| Compound | Functional | Result |
|---|---|---|
| AlH2Cl adsorbed on Al/Cu-terminated η2-CuAl(001) (axes b < c < a) | rev-vdW-DF2 | nearest surface Cu distance from adsorbate Al 2.58 Å; shortest aluminum-aluminum bond from adsorbate to surface 2.71 Å; nearest surface Al distance from adsorbate H 1.72 Å; d(Al–Cl) in the adsorbate 2.13 Å; longest intra-adsorbate Al-H bond length 1.76 Å |
| Al(N(CH3)2)3 adsorbed on Al/Cu-terminated θ-CuAl2(101) | rev-vdW-DF2 | nearest surface Cu distance from adsorbate Al 2.41 Å; shortest aluminum-aluminum bond from adsorbate to surface 2.85 Å; nearest surface Al distance from adsorbate N 1.98 Å; longest intra-adsorbate Al-N bond length 2.02 Å; longest intra-adsorbate C-N bond length 1.49 Å |